{"formula": "Ga4Al3AsSb6", "sg": "P1", "case": "neutral As-on-Al antisite (site 1 of 3), 42-atom cell", "xc": "DFT-r2SCAN", "mean outward relaxation of the nearest neighbours around the defect [Å]": 0.113, "largest displacement of a host atom [Å]": 0.144}